formula & system & method & remark & core-level N 1s binding energy (from the vacuum level of the adsorbate-free surface, calibrated to one measured line) [eV] & core-level N 1s binding-energy shift (relative to the substrate's own line) [eV] \\
\hline
bare β-Si3N4(0001) & surface N atom (bonded to 2 Si, and to Al of the adsorbate; 0.4 Å below the adsorbate-free surface's top heavy atom; one of 3 alike) beside reacted AlMe2Cl (split into Al (on N), 2 × CH3 (on Si) and Cl (on Si)), coverage 0.67 per nm² & PBEsol ΔSCF on r2SCAN+rVV10 geometries & its lab check passed, but had no case like this; the surface is metastable, as it has a lower form; other products may be lower & 402.69 & -0.12 \\